First-principles data

[a mean-field microkinetic model on optB88-vdW//rev-vdW-DF2 (worse than guessing on published processes)] Rh deposition on an Rh(111) substrate by thermal ALD with sequential exposures to Rh(C5H7O2)(CO)₂ and Zn(C₂H₅)₂, doses: 10 Pa for 2 s then 100 Pa for 10 s, with 5 s purges, acac: acetylacetonate (remark: this model missed its lab check; the model has no sink for the precursor's carbon, so any that stays limits growth; saturation is unsure, as dense layers rebuild the surface; unlimited, CVD-like growth from an endless supply of gas, with solid C favoured): net per-cycle Rh growth at 300 °C = 22 atoms/nm², net per-cycle Rh growth at 400 °C = 510 atoms/nm²